Simulation summary

formula; system; functional; remark; result
gaseous AsCl2(NHtBu)⁺; doublet, cation of: (tert-butylamino)dichloroarsine; ωB97X-D3(BJ); the ion is at best metastable; "highest Hirshfeld spin population on one Cl atom 0.07; Hirshfeld spin population on the tert-butylamido ligand 0.91"
gaseous TaCl4(SMe)⁻; doublet, anion of: tetrachloro(methanethiolato)tantalum; ωB97X-D3(BJ); -; "highest Hirshfeld spin population on one Cl atom 0.07; Hirshfeld spin population on the methanethiolato ligand 0.08"
gaseous GeCl4(PMe3)⁻; doublet, anion of: tetrachloro(trimethylphosphine)germanium; ωB97X-D3(BJ); -; "highest Hirshfeld spin population on one Cl atom 0.15; Hirshfeld spin population on the trimethylphosphine ligand 0.15"
gaseous MoCl3(NH2)⁺; doublet, cation of: amidotrichloromolybdenum; ωB97X-D3(BJ); -; "highest Hirshfeld spin population on one Cl atom 0.10; Hirshfeld spin population on the amido ligand 0.01"
gaseous GeCl3(NC4H8)⁻; doublet, anion of: trichloro(pyrrolidino)germane; ωB97X-D3(BJ); -; "highest Hirshfeld spin population on one Cl atom 0.21; Hirshfeld spin population on the pyrrolidino ligand 0.05"
gaseous GeCl3(NHtBu)⁻; doublet, anion of: (tert-butylamino)trichlorogermane; ωB97X-D3(BJ); -; "highest Hirshfeld spin population on one Cl atom 0.21; Hirshfeld spin population on the tert-butylamido ligand 0.05"
gaseous WCl5(OiPr)⁺; doublet, cation of: pentachloro(isopropoxo)tungsten; ωB97X-D3(BJ); the ion is at best metastable; "highest Hirshfeld spin population on one Cl atom 0.54; Hirshfeld spin population on the isopropoxo ligand 0.00"
gaseous GeCl3I⁻; doublet, anion of: trichloroiodogermane; ωB97X-D3(BJ); -; "highest Hirshfeld spin population on one Cl atom 0.17; Hirshfeld spin population on the I atom 0.39"
gaseous NbCl5(CO)⁺; doublet, cation of: carbonylpentachloroniobium; ωB97X-D3(BJ); -; "highest Hirshfeld spin population on one Cl atom 0.50; Hirshfeld spin population on the carbonyl ligand 0.00"
gaseous TaCl4(OSiH3)⁻; doublet, anion of: tetrachloro(siloxo)tantalum; ωB97X-D3(BJ); -; "highest Hirshfeld spin population on one Cl atom 0.07; Hirshfeld spin population on the siloxo ligand 0.01"
gaseous MoCl5(SMe)⁻; doublet, anion of: pentachloro(methanethiolato)molybdenum; ωB97X-D3(BJ); -; "highest Hirshfeld spin population on one Cl atom 0.07; Hirshfeld spin population on the methanethiolato ligand -0.15"
gaseous IrCl2(OH)⁻; doublet, anion of: dichloro(hydroxo)iridium; ωB97X-D3(BJ); -; "highest Hirshfeld spin population on one Cl atom 0.07; Hirshfeld spin population on the hydroxo ligand 0.13"
gaseous TiCl3(OtBu)⁻; doublet, anion of: (tert-butoxo)trichlorotitanium; ωB97X-D3(BJ); -; "highest Hirshfeld spin population on one Cl atom 0.04; Hirshfeld spin population on the tert-butoxo ligand 0.01"
gaseous TaCl5(PMe3)⁺; doublet, cation of: pentachloro(trimethylphosphine)tantalum; ωB97X-D3(BJ); -; "highest Hirshfeld spin population on one Cl atom 0.12; Hirshfeld spin population on the trimethylphosphine ligand 0.73"
gaseous SnCl4(py)⁻; doublet, anion of: tetrachloro(pyridine)tin; ωB97X-D3(BJ); -; "highest Hirshfeld spin population on one Cl atom 0.19; Hirshfeld spin population on the pyridine ligand 0.05"
gaseous InCl2(dmae)⁻; doublet, anion of: dichloro(2-dimethylaminoethoxo)indium; ωB97X-D3(BJ); -; "highest Hirshfeld spin population on one Cl atom 0.14; Hirshfeld spin population on the 2-dimethylaminoethoxo ligand 0.11"
gaseous PCl2(NEt2)⁻; doublet, anion of: dichloro(diethylamino)phosphine; ωB97X-D3(BJ); -; "highest Hirshfeld spin population on one Cl atom 0.05; Hirshfeld spin population on the diethylamido ligand 0.17"
gaseous WCl5(PMe3); name: pentachloro(trimethylphosphine)tungsten; ωB97X-D3(BJ); -; "highest Hirshfeld spin population on one Cl atom 0.09; Hirshfeld spin population on the trimethylphosphine ligand 0.02"
gaseous SiCl2(OSiH3); name: dichloro(siloxo)silicon; ωB97X-D3(BJ); -; "highest Hirshfeld spin population on one Cl atom 0.12; Hirshfeld spin population on the siloxo ligand 0.08"
gaseous AlCl2(OH)⁻; doublet, anion of: dichloro(hydroxo)aluminium; ωB97X-D3(BJ); -; "highest Hirshfeld spin population on one Cl atom 0.09; Hirshfeld spin population on the hydroxo ligand 0.06"
gaseous SiCl3(NMe2)⁻; doublet, anion of: trichloro(dimethylamino)silane; ωB97X-D3(BJ); -; "highest Hirshfeld spin population on one Cl atom 0.20; Hirshfeld spin population on the dimethylamido ligand 0.05"
gaseous GeCl3(SMe)⁻; doublet, anion of: trichloro(methanethiolato)germane; ωB97X-D3(BJ); -; "highest Hirshfeld spin population on one Cl atom 0.21; Hirshfeld spin population on the methanethiolato ligand 0.08"
gaseous HfCl3(OH)⁻; doublet, anion of: trichloro(hydroxo)hafnium; ωB97X-D3(BJ); -; "highest Hirshfeld spin population on one Cl atom 0.04; Hirshfeld spin population on the hydroxo ligand 0.03"
gaseous NbCl4(NCO)⁻; doublet, anion of: tetrachloro(isocyanato)niobium; ωB97X-D3(BJ); -; "highest Hirshfeld spin population on one Cl atom 0.06; Hirshfeld spin population on the isocyanato ligand 0.00"
gaseous PCl2(SH)⁻; doublet, anion of: dichloro(sulfanyl)phosphine; ωB97X-D3(BJ); -; "highest Hirshfeld spin population on one Cl atom 0.06; Hirshfeld spin population on the sulfanyl ligand 0.16"
gaseous TiCl3(OPh)⁺; doublet, cation of: trichloro(phenoxo)titanium; ωB97X-D3(BJ); -; "highest Hirshfeld spin population on one Cl atom 0.01; Hirshfeld spin population on the phenoxo ligand 0.97"
gaseous MoCl3(NEt2)⁻; quartet, anion of: trichloro(diethylamido)molybdenum; ωB97X-D3(BJ); -; "highest Hirshfeld spin population on one Cl atom 0.13; Hirshfeld spin population on the diethylamido ligand 0.10"
gaseous AlCl3(OH2)⁺; doublet, cation of: aquatrichloroaluminium; ωB97X-D3(BJ); -; "highest Hirshfeld spin population on one Cl atom 0.50; Hirshfeld spin population on the aqua ligand 0.0"
gaseous SbCl2(SH)⁻; doublet, anion of: dichloro(sulfanyl)antimony; ωB97X-D3(BJ); -; "highest Hirshfeld spin population on one Cl atom 0.05; Hirshfeld spin population on the sulfanyl ligand 0.10"
gaseous YCl3(NH3)⁺; doublet, cation of: amminetrichloroyttrium; ωB97X-D3(BJ); -; "highest Hirshfeld spin population on one Cl atom 0.50; Hirshfeld spin population on the ammine ligand 0.00"
gaseous ScCl3(NCMe)⁺; doublet, cation of: (acetonitrile)trichloroscandium; ωB97X-D3(BJ); -; "highest Hirshfeld spin population on one Cl atom 0.50; Hirshfeld spin population on the acetonitrile ligand 0.00"
gaseous AlCl3(CO)⁺; doublet, cation of: carbonyltrichloroaluminium; ωB97X-D3(BJ); -; "highest Hirshfeld spin population on one Cl atom 0.50; Hirshfeld spin population on the carbonyl ligand 0.00"